Compound & Space group & Method & Result \\
\hline
GaPd$_{6}$Sb$_{2}$ & P$\bar{6}$2m & r2SCAN & mean Bader charge on palladium atoms -0.27 e; mean Bader charge on gallium atoms 0.61 e; mean Bader charge on antimony atoms 0.51 e \\
KTiF$_{4}$ & Pnma & r²SCAN+U & mean Bader charge on potassium atoms 0.91 e; mean Bader charge on titanium atoms 2.21 e; mean Bader charge on fluorine atoms -0.78 e \\
Ba$_{2}$CaCuF$_{14}$Ga$_{2}$ & C2/c & r²SCAN+U & mean Bader charge on barium atoms 1.77 e; mean Bader charge on calcium atoms 1.71 e; mean Bader charge on copper atoms 1.46 e; mean Bader charge on gallium atoms 2.19 e; mean Bader charge on fluorine atoms -0.79 e \\
CaGeTe$_{2}$ & Pm & r²SCAN+rVV10 & mean Bader charge on calcium atoms 1.46 e; mean Bader charge on germanium atoms 0.43 e; mean Bader charge on tellurium atoms -0.94 e \\
Cl$_{8}$Fr$_{2}$Mn$_{3}$ & C2/m & r²SCAN+U+rVV10 & mean Bader charge on francium atoms 0.89 e; mean Bader charge on manganese atoms 1.46 e; mean Bader charge on chlorine atoms -0.77 e \\
C17H11IN6 & Cc & r²SCAN+rVV10 & mean Bader charge on carbon atoms 0.42 e; mean Bader charge on hydrogen atoms 0.10 e; mean Bader charge on nitrogen atoms -1.25 e; mean Bader charge on iodine atoms -0.71 e \\
LaAuZnP$_{2}$ & P3m1 & r2SCAN & mean Bader charge on lanthanum atoms 1.67 e; mean Bader charge on gold atoms -0.34 e; mean Bader charge on zinc atoms 0.67 e; mean Bader charge on phosphorus atoms -1.00 e \\
Na2In2SiS6 & Cc & r2SCAN & mean Bader charge on sodium atoms 0.87 e; mean Bader charge on indium atoms 1.36 e; mean Bader charge on silicon atoms 2.70 e; mean Bader charge on sulfur atoms -1.20 e \\
Cs$_{2}$P$_{3}$ & Fmmm & r²SCAN+rVV10 & mean Bader charge on cesium atoms 0.76 e; mean Bader charge on phosphorus atoms -0.50 e \\
AgAlCd$_{2}$O$_{4}$ & I$\bar{4}$2m & r2SCAN & mean Bader charge on silver atoms 0.59 e; mean Bader charge on cadmium atoms 1.24 e; mean Bader charge on aluminum atoms 2.55 e; mean Bader charge on oxygen atoms -1.41 e \\
Mg$_{2}$PtZr & Cmcm & r2SCAN & mean Bader charge on magnesium atoms 1.42 e; mean Bader charge on zirconium atoms 1.12 e; mean Bader charge on platinum atoms -3.82 e \\
Nb$_{3}$Ru$_{2}$Ta$_{2}$ & C2/m & r2SCAN & mean Bader charge on tantalum atoms 0.61 e; mean Bader charge on niobium atoms 0.46 e; mean Bader charge on ruthenium atoms -1.29 e \\
Br$_{6}$INb$_{3}$S & P3m1 & r²SCAN+rVV10 & mean Bader charge on niobium atoms 1.51 e; mean Bader charge on sulfur atoms -0.88 e; mean Bader charge on iodine atoms -0.46 e; mean Bader charge on bromine atoms -0.53 e \\
marcasite-type P$_{2}$Ru & - & r2SCAN & mean Bader charge on ruthenium atoms 0.18 e; mean Bader charge on phosphorus atoms -0.09 e \\
MnNaS$_{4}$Ti & P2/m & r2SCAN & mean Bader charge on sodium atoms 0.87 e; mean Bader charge on manganese atoms 1.35 e; mean Bader charge on titanium atoms 1.87 e; mean Bader charge on sulfur atoms -1.02 e \\
Fe$_{2}$Na$_{14}$O$_{9}$ & P$\bar{1}$ & r²SCAN+U & mean Bader charge on sodium atoms 0.83 e; mean Bader charge on iron atoms 1.22 e; mean Bader charge on oxygen atoms -1.56 e \\